DFT results

HSE12 gives the (1 0 1) facet of niobium zinc silicide (Nb4ZnSi) (space group P4/mcc, no. 124) (5.9 Å thick film) an electron work function of 3.97 eV.